Q: What does r²SCAN give for germanium interstitial in amorphous SiOCN with 11% hydrogen (Fermi level in the centre of the gap) (remark: not checked against measurements; the glass is a bond-switching model; no lower charge was tried)?
A: The charge state with the lowest formation energy is 0.00 e.

Q: What does PBEsol at r²SCAN's lattice give for the Ga-P pair (GaSi–PGe) in zinc-blende SiGe [F-43m, #216] (an ordered alloy, charge 0, C3v symmetry, local vibrational mode: the 3rd highest of 4, mostly of atoms other than the defect's P, 2-fold degenerate, in a phonon gap) (remark: its lab check passed, but had no case like this)?
A: The ω_harm (64-site cell, 1 k-point) is 265 cm⁻¹.

Task: estimate the rev-vdW-DF2 result for the reaction Zr(CH3C(CH2)CH3)F3* → ZrF3* + CH3C(CH2)CH3* on Al-terminated D023-ZrAl3(110) (remark: this method missed its lab check).
Answer: E_TS − E_IS, with the adsorbed reactant as initial state 1.29 eV

Q: What does HSE give for the Ca-In pair (CaGa–InGa) in β-gallium oxide (charge +1, spin 1, on the Ga site with 6 O at a mean 2.00 Å and the Ga site with 6 O at a mean 2.00 Å, about C1 symmetry, nucleus: Ca with 6 O at 2.13 to 2.32 Å, part of the defect, 2.32 Å from the atom with the most spin)?
A: The C_Q(⁴³Ca) is 4.52 MHz, the η_EFG is 0.71, the atomic spin population (Voronoi partitioning) is -0.003 electrons, the s-orbital spin population in the atom's PAW sphere is -0.002 electrons and the d-projected spin magnetization within the atom's PAW sphere is -0.003 electrons.

Q: What does HISS give for C on the O site (CO) in baddeleyite (zirconia) (O sublattice position coordinated by 4 Zr atoms, mean separation 2.21 Å, total spin magnetization 1 μB (charge state -1), 0 μB (charge state -2)) (remark: one charge is never the lowest (negative U); such values missed their lab check)?
A: The vertical optical emission energy, conduction band to defect, charge -1 before capture is 1.64 eV and the optical ionization energy (vertical) for electron detrapping from charge -2 is 3.65 eV.

Task: estimate the r²SCAN+rVV10 result for the band of the Si-O stretch of OH bonded to Si (mixed with the motion of the slab's own bonds; the higher in wavenumber of 2 such; 2 modes per cell) at the reacting site before the step O-HfCl3* + MeNH2 → O-HfCl2(NHMe)* + HCl (earlier: HfCl4 binds at O-H and loses Cl as HCl) on α-cristobalite SiO2(101) with 4.9 single silanols per nm² (1.6 nm² cell) (remark: not checked against measurements).
Answer: IR band intensity per simulation cell (electric field along the surface normal) 18 km/mol

Q: What does transition-state theory on r²SCAN+rVV10 give for the reaction H2O(g) → OH* + H* (dissociative adsorption) at the two atoms of one dimer (bare Ge and bare Ge) on Ge(001)-(2×1) with all other surface sites capped by Cl (2.56 nm² slab cell) (remark: this method missed its lab check on barriers)?
A: The log10 of the rate in s⁻¹ per unoccupied site for gas-phase reactant at 1 Torr crossing the barrier at 300 °C is 2.8, the log10 of the rate in s⁻¹ per unoccupied site for gas-phase reactant at 1 Torr crossing the barrier at 400 °C is 2.7, the log10 of the rate in s⁻¹ per unoccupied site for gas-phase reactant at 1 Torr crossing the barrier at 500 °C is 2.7, the log10 of the rate constant in s⁻¹ from the adsorbed state at 300 °C is 4.1, the log10 of the rate constant in s⁻¹ from the adsorbed state at 400 °C is 5.4 and the log10 of the rate constant in s⁻¹ from the adsorbed state at 500 °C is 6.4.

Task: estimate the r²SCAN on r²SCAN+rVV10 geometries result for reacted H2O2 (split into HO2 (on In) and H (on O)) on (111)-oriented bixbyite In2O3 with a bare surface (surface concentration Γ = 0.56 nm⁻²) (remark: other products may be lower).
Answer: ΔE_vac (adsorbate-covered minus adsorbate-free surface) -0.35 eV

Q: What does PBEsol on r²SCAN geometries give for Cd diffusion via vacancies in rhodium silicide [Pnma, #62] (at a Si lattice site with a paired Si vacancy, cell axes ordered b < a < c) (remark: the same calculation in r2SCAN missed its lab check)?
A: The extrinsic diffusion activation energy (fixed vacancy concentration) is 0.72 eV.

Q: What does r²SCAN on r²SCAN+rVV10 geometries give for an N atom (in C5H15N2Sn; bonded to 2 C and Sn, and to Zn of the surface) of the adsorbed product of the step O-H* + SnMe(NMe2)3 → O-SnMe(NMe2)2* + HNMe2 on hydroxylated wurtzite ZnO(0001), with 5.6 bridging OH per nm² (coverage 0.92 per nm²) (remark: the slab has an unscreened polarization field; the product may have lower forms)?
A: The Bader charge on N in the ground state is -1.22 e, the Bader charge on N in the core-hole state, including the charge of the hole is -1.19 e and the ΔN_Bader of the adsorbate (core-hole state minus ground state, overestimates charge transfer) is 0.28.

Task: estimate the HSE result for a Si dangling bond (backed by three O) near the interface of SiO2 on Si(001) (model 2) (2.6 Å into the amorphous SiO2 from interface 1, total charge 0, reaction: Si• + NH3 → Si-NH2 + H) (remark: one path at one site in one model; the bonds that change differ from those named; the released atom ends up bonded, not free; only one step of a longer route, starting from an intermediate; not checked against measurements).
Answer: E_a,rev 0.91 eV

Task: estimate the harmonic transition-state theory on r²SCAN+rVV10//rev-vdW-DF2 result for the reaction Mo((CH3)3CN)2Cl2* → Mo((CH3)3CN)2Cl* + Cl* on Mo(110) precovered with 11.4 O per nm² (1.75 nm² cell) (remark: the same calculation in rev-vdW-DF2 missed its lab check on clean surfaces' barriers; the layer rearranges into a higher form than its reference, and a lower one may exist; it may split as it lands; the layer has a lower arrangement that the search missed; the barrier may be too high, as the path starts above the reactants' lowest state; may be too fast, as any rise to the separated fragments isn't counted).
Answer: log₁₀ of the forward rate constant k_f (s⁻¹) at 200 °C 3.3, log₁₀ of the forward rate constant k_f (s⁻¹) at 300 °C 5.2 and log₁₀ of the forward rate constant k_f (s⁻¹) at 400 °C 6.6

Task: estimate the r²SCAN+rVV10//rev-vdW-DF2 result for Cl adsorbed as a single atom on CoAl(110) with Al/Co termination and 13.2 Al per nm² preadsorbed (simulation cell of 0.91 nm² in the surface plane) (remark: the same calculation in rev-vdW-DF2 missed its lab check on clean surfaces; the surface itself rearranges; the slab's lower magnetic state isn't used).
Answer: energy of adsorption (negative = exothermic) -4.19 eV and adsorption energy penalty vs. the clean surface (positive = weaker binding) -0.20 eV

Task: estimate the HISS result for C on Si's site next to C on Si's site in β-Si3N4 [P63/m] (net spin 0 μB at charge -2 and 1 μB at charge -3, in a metastable form at charge -2) (remark: it has rearranged away from the named sites; one charge is never the lowest (negative U); other motions may carry the capture; the carrier changes its orbital on the way; one vibration describes it poorly; such barriers missed their lab check, and real ones can be far lower).
Answer: E_b (Marcus), hole capture, q = -3 0.42 eV

Q: What does LAK on r²SCAN geometries give for an H atom (neighbours In at 1.86 Å (which has 4 O), In at 2.17 Å (4 O), In at 2.43 Å (4 O); nearest O at 2.88 and 3.04 Å) at an O vacancy holding one H (charge 0; as H on metal; the missing O was bonded to 3 In; nearest metals In at 2.1 Å, In at 2.1 Å, In at 2.2 Å, In at 3.1 Å and Zn at 3.5 Å) in amorphous oxide of In and Zn in the atomic ratio 5:1 (remark: not checked against measurements; a learned potential made the glass; the structure isn't a minimum in HSE06; it may ionize in a larger cell; this form is never the stable one in HSE06)?
A: The isotropic ¹H HFCC is 41.7 MHz, the smallest-magnitude eigenvalue of the ¹H hyperfine matrix is 37.9 MHz, the ¹H HFCC (intermediate-magnitude principal component) is 38.6 MHz and the largest-magnitude eigenvalue of the ¹H hyperfine matrix is 48.5 MHz.

Task: estimate the binary-encounter-Bethe (BEB) theory on Hartree-Fock orbitals with an ωB97M-V threshold result for gaseous Sr(OH)2 (name: dihydroxostrontium) (remark: this method missed its lab check).
Answer: σ_max (total electron-impact ionization) 7.81 Å²

Q: What does PBEsol on r²SCAN+rVV10 geometries give for a polar tetragonal (P4mm) BaTiO3(001) slab between the (001) faces of two short-circuited platinum electrodes (17 cation planes, BaO-terminated, fcc Pt strained to the film, abrupt single-domain model, Pb in place of all the outermost cations at the top interface, polarized toward the top interface) (remark: the same calculation in HSE06 missed its lab check)?
A: The φ_Bn at the interface where P points from the electrode into the film is 0.51 eV, the electron barrier height for polarization directed toward the interface is 0.42 eV, the φ_Bp at the interface where P points from the electrode into the film is 1.32 eV and the hole injection barrier at the electrode to which the polarization points is 1.41 eV.

Task: estimate the GGA-PBEsol result for Cl diffusion along the Rh(111)/Al-terminated α-Al2O3(0001) coincidence interface (near-coincidence 3:1 cell, rotated through 30°, Al2O3 layer under -2.2% and -2.2% in-plane strain) (remark: the same calculation in r2SCAN missed its lab check; an idealized interface; the cell's two interfaces act on each other across the thin layer).
Answer: energy barrier for migration along [-101] of the pair formed by Cl on a Rh site and a Rh vacancy 2.13 eV and energy barrier for migration along [1-21] of the pair formed by Cl on a Rh site and a Rh vacancy 2.13 eV

Q: What does r²SCAN+rVV10//rev-vdW-DF2 give for the reaction Ni(CH2CHCH2)(Cp)* → Ni(CH2CHCH2)* + (Cp)* on Ni-terminated δ-Ni2Si(100) (axes b < a < c) precovered with 22.9 Ni per nm² (simulation cell of 1.05 nm² in the surface plane) (remark: the same calculation in rev-vdW-DF2 missed its lab check on clean surfaces' barriers; may include the slab's own magnetism; an adsorbate's ring lies on the surface, and has nearly left its metal; an adsorbed state may be short-lived; the program warned about an electronic state)?
A: The E_TS − E_IS, with the adsorbed reactant as initial state is 0.13 eV.

Task: estimate the rev-vdW-DF2 result for adsorbed O atom on CO-precovered Ir(211), CO precoverage 7.3 × 10¹⁴ cm⁻² (simulation cell of 1.09 nm² in the surface plane) (remark: this method missed its lab check on clean surfaces; the layer rearranges into a higher form than its reference, and a lower one may exist; the layer has a lower arrangement that the search missed).
Answer: E_form using H2O gas and H2 gas as references 0.25 eV and adsorption energy penalty vs. the clean surface (positive = weaker binding) 0.46 eV

Task: estimate the HSE06+D3(BJ)//r²SCAN+rVV10 result for a single Pb adatom on monolayer 1T-PtSe2 (remark: the same calculation in r2SCAN+rVV10 missed its lab check on metal adatoms; the program warned about an electronic state; may depend on the cell and k-mesh).
Answer: adatom binding energy relative to the free atom (negative = bound) -1.628 eV

Q: What does ωB97X-D3(BJ) give for the first-order saddle point on the gas-phase ligand-exchange pathway from Co(CH2CHCH2)(CO)3 + BCl3 to CoCl(CO)3 + BCl2CH2CHCH2 (spin multiplicity 1, reaction step 1/2)?
A: The r_Co–C (bond cleaved in the reaction) is 2.10 Å, the cobalt-carbon bond order from Mayer analysis for the bond that the reaction breaks is 1.16, the r_B–Cl (bond cleaved in the reaction) is 1.91 Å, the boron-chlorine bond order from Mayer analysis for the bond that the reaction breaks is 0.95, the separation of the cobalt and chlorine atoms between which the reaction forms a bond is 3.18 Å and the MBO(Co–Cl) for the bond formed during the reaction is 0.17.

Task: estimate the TASK on r²SCAN geometries result for N-doped CdTe (F-43m, 2.3×10²⁰ cm⁻³, 1.56% of Te sites substituted) (ordered neutral dopants, r2SCAN+rVV10 lattice parameters of the pristine host, spin-orbit coupling neglected) (remark: not checked against measurements).
Answer: shift of the lowest split CBM level upon doping -0.148 eV, unfolding weight of the lowest-energy CBM sublevel 85 %, change in energy on doping of the second-lowest level arising from the conduction band edge splitting 0.589 eV and unfolding weight of the second CBM sublevel in order of increasing energy 12 %

Task: estimate the r²SCAN on r²SCAN+rVV10 geometries result for a Si atom (in Cl5Si2; bonded to 3 Cl and Si) of the adsorbed product of the step O-H* + Si2Cl6 → O-Si(SiCl3)Cl2* + HCl (SiCl3 = trichlorosilyl) on hydroxylated anatase TiO2 (001) facet with 4.7 singly coordinated OH groups per nm² (surface concentration Γ = 0.78 nm⁻²) (remark: the real surface's full reconstruction is left out; the product may have lower forms).
Answer: Bader charge on Si in the ground state 2.12 e, Bader charge on Si in the core-hole state, including the charge of the hole 1.37 e and ΔN_Bader of the adsorbate (core-hole state minus ground state, overestimates charge transfer) 0.10